Computed values

harmonic transition-state theory on optB88-vdW//rev-vdW-DF2 predicts that the reaction Ru(hfac)2(CO)2* + H* → Ru(hfac)(CO)2* + Hhfac* on Ru(0001) (Hhfac: hexafluoroacetylacetone (enol), hfac: hexafluoroacetylacetonate) (remark: the same calculation in rev-vdW-DF2 missed its lab check on barriers; only an estimate, as no saddle converged) has a base-10 logarithm of the per-site forward rate constant in s⁻¹ at 200 °C and unit coverages of -4.6, a base-10 logarithm of the per-site forward rate constant in s⁻¹ at 300 °C and unit coverages of -1.0, a base-10 logarithm of the per-site forward rate constant in s⁻¹ at 400 °C and unit coverages of 1.5 and a log10(k$_{rev}$/s⁻¹) at 300 °C, per site at unit coverages of -9.7.
HSE06 on r2SCAN geometries predicts that a Ga atom (neighbours O at 1.82, 1.84, 1.87 and 1.93 Å; nearest metal Zn at 2.98 Å; 4.17 Å from the defect) at an O vacancy (charge +1; the missing O was bonded to 1 In, 1 Ga and 1 Zn; nearest metals Ga at 1.7 Å, In at 2.1 Å, Zn at 2.4 Å, In at 3.5 Å and In at 3.5 Å) in amorphous oxide with a metal composition of In:Ga:Zn = 1:1:4 (remark: a learned potential made the glass; it may ionize in a larger cell; this form is never the stable one in HSE06) has a s-projected atomic spin population (PAW sphere) of 0.003 electrons, an α minus β p-electron population in the atom's PAW sphere of 0.003 electrons and a l = 2 spin population in the atom's PAW augmentation sphere of 0.001 electrons.
HSE06 on r2SCAN geometries predicts that an O atom (bonded to 1 In and 2 Ga; 3.29 Å from the defect) at interstitial H (charge -1; as H on metal; nearest metals Zn at 1.7 Å, In at 1.8 Å, In at 2.8 Å, Ga at 3.3 Å and Zn at 3.5 Å) in a-InGaZnO$_{4}$ obtained at a quenching rate of 3 K ps⁻¹ (remark: such values missed their lab check; a learned potential made the glass; usually not the lowest form at this charge) has an electric quadrupole coupling constant C_Q of the O-17 nucleus of 5.01 MHz.
r2SCAN+rVV10 predicts that the reaction O-H* + EtI → O-C2H5* + HI (EtI = iodoethane) on methylated amorphous SiO2 (a model of SiOCH), with 2.8 Si-CH3 and 1.4 OH per nm² (1.45 nm² cell) (remark: not checked against measurements; one patch of a glass that a learned potential made; the slab may have a lower form) has a reaction energy to the adsorbed products, relative to the separated reactants of -0.06 eV, a reaction energy from the separated reactants to the separated products of 0.25 eV and a desorption energy E$_{des}$ of the gas-phase product of 0.30 eV.
harmonic transition-state theory on RPBE//rev-vdW-DF2 gives the elementary step CH$_{2}$C(C)CH* + O* → CHC(C)CH* + OH* on Mo(111) a base-10 logarithm of the per-site forward rate constant in s⁻¹ at 200 °C and unit coverages of 0.2, a base-10 logarithm of the per-site forward rate constant in s⁻¹ at 300 °C and unit coverages of 2.5, a base-10 logarithm of the per-site forward rate constant in s⁻¹ at 400 °C and unit coverages of 4.1 and a log10(k$_{rev}$/s⁻¹) at 300 °C, per site at unit coverages of 4.4.
PBEsol ΔSCF on r2SCAN+rVV10 geometries gives a Si atom (in C4H11NSi; bonded to 2 C and N, and to N of the surface) of reacted SiMe3(NMe2) (split into C4H11NSi (on N and Si), H (on N) and CH3 (on Si)) on bare β-Si3N4(0001) (coverage 0.67 per nm²) (remark: not checked against measurements; the surface is metastable, as it has a lower form; other products may be lower) a Si 2p3/2 binding energy minus that of Si coordinated by one N and 3 C in gas-phase N-(trimethylsilyl)dimethylamine of 1.85 eV.
HSE06 on r2SCAN geometries predicts that an In atom (bonded to 5 O; 3.32 Å from the defect) at interstitial H (charge +1; as a hydroxyl; nearest metals In at 2.7 Å, In at 2.7 Å, In at 2.8 Å, In at 3.1 Å and In at 3.3 Å) in amorphous In2O3 (remark: such values missed their lab check, which had only other elements; a learned potential made the glass; includes a lasting rearrangement of the glass) has a ¹¹⁵In nuclear quadrupole coupling constant (C_Q) of 375 MHz.
r2SCAN+rVV10 gives free-standing monolayer 1H-WS2 with one S vacancy in the upper face (in a periodic sheet of 80 atoms) a total magnetization of 0.00 μB, a radius of the widest straight channel through the sheet (to the nuclei) of 1.76 Å and a largest displacement of an atom as the defect relaxes of 0.13 Å.
r2SCAN ΔSCF on HSE06 geometries predicts that an Al atom (bonded to 4 N at 1.90 to 1.91 Å; 1.0 Å into the Al0.5Ga0.5N from the interface at the N face (000-1) of GaN) in a stack of pseudomorphic Al0.5Ga0.5N on GaN(0001) (remark: atoms' shifts narrowly missed their lab check; one small model of the interface; the alloy is an ordered stand-in; the frozen core made Al's shifts 12% off in test molecules) has an Al 2p binding energy shift relative to the average inside the Al$_{0.5}$Ga$_{0.5}$N layer of -0.10 eV.
transition-state theory on rev-vdW-DF2//r2SCAN+rVV10 predicts that the reaction SiH3Cl(g) → SiH2Cl* + H* (dissociative adsorption) at two bonded surface atoms (bare Ge and bare Ge) on Ge(110) surface with its remaining dangling bonds terminated by H (periodic surface cell, 1.36 nm²) (remark: r2SCAN+rVV10 missed its lab check on barriers) has a base-10 logarithm of the per-site rate (s⁻¹, per free site) of barrier crossing from the gas at 1 Torr and 300 °C of -2.9, a base-10 logarithm of the per-site rate (s⁻¹, per free site) of barrier crossing from the gas at 1 Torr and 400 °C of -2.3, a base-10 logarithm of the per-site rate (s⁻¹, per free site) of barrier crossing from the gas at 1 Torr and 500 °C of -1.8, a log10 k$_{ads}$→TS (k in s⁻¹) at 300 °C of 5.3, a log10 k$_{ads}$→TS (k in s⁻¹) at 400 °C of 6.3 and a log10 k$_{ads}$→TS (k in s⁻¹) at 500 °C of 7.0.
optB88-vdW//rev-vdW-DF2 predicts that the dissociation step *CC(CF$_{3}$)O → *CF$_{3}$CO + *C on the (211) facet of Ir (remark: the same calculation in rev-vdW-DF2 missed its lab check) has an activation barrier relative to the adsorbed reactant of 0.95 eV.
r2SCAN meta-GGA predicts that an O atom (bonded to 3 In and 1 Zn; 2.71 Å from the defect) at an O vacancy holding one H (charge +1; as H on metal; the missing O was bonded to 3 In; nearest metals In at 2.0 Å, In at 2.3 Å, In at 2.5 Å, Zn at 3.6 Å and In at 3.7 Å) in amorphous oxide with a metal composition of In:Ga:Zn = 3:1:2 (remark: not checked against measurements; a learned potential made the glass; without the cell's charged background, about 0.2 eV higher per unit of positive charge; with the core hole its sign may differ) has an initial-state O 1s core-level shift (CLS) from the mean O binding energy in the defect-free film of 0.28 eV and an O 1s binding energy shift in the initial-state approximation, relative to the same atom without the defect of 0.55 eV.
r2SCAN+rVV10 predicts that N$_{2}$O on clean CoSi$_{2}$(111) with a Si-Co-Si trilayer termination (coverage 0.91 per nm², reacted: split into N2 (on Co) and O (on Si), 1 N-O bond opened) (remark: not checked against measurements; other products may be lower) has an energy of reactive adsorption from the gas phase, negative for exothermic adsorption of -3.44 eV.
ωB97M-V/SMD//B3LYP-D4 predicts that the aqueous cleavage of the Si-N bond of Si(NH2)3-NHSi(NH2)3 (a cluster model of silicon nitride) by HF with H3O⁺ (3 further explicit waters, etchant at 1 mol/L, its parts already together, associative path) (remark: this method missed its lab check) has an electronic energy of the reactant complex relative to the isolated reactants of -156.0 kJ/mol, a ΔE$_{elec}$ of TS1 (Si-F formation) vs. separated reactants of -147.2 kJ/mol, an electronic energy of INT1 (adduct) relative to the isolated reactants of -208.0 kJ/mol, an electronic energy change from the isolated reactants to transition state 2 (hydrogen transfer) of -177.9 kJ/mol, a relative electronic energy of the second intermediate (adduct, separated reactants set to zero) of -238.2 kJ/mol and a ΔE$_{el}$(TS3, Si–O formation) vs. separated reactants of -179.2 kJ/mol.
HISS predicts that interstitial Co in monoclinic HfO2 (space group P21/c) (net spin 2 μB at charge +3 and 1 μB at charge +2) (remark: this method missed its lab check) has a (3+/2+) triple donor level above the valence band of 1.32 eV and a (3+/2+) triple donor level below the conduction band of 5.26 eV.
r2SCAN meta-GGA gives a Si dangling bond (backed by two C and one N) near the interface of nitrided SiO2 on 4H-SiC(11-20) (0.6 Å into the 4H-SiC from interface 1, total charge +1, reaction: Si-H + H in a bond of the channel → bare Si + H2) (remark: one path at one site in one model; the bonds that change differ from those named; the same calculation in HSE06 missed its lab check) a ΔE‡ (forward) of 0.78 eV, an E$_{a}$,rev of 0.98 eV and a reaction energy, ΔE of -0.20 eV.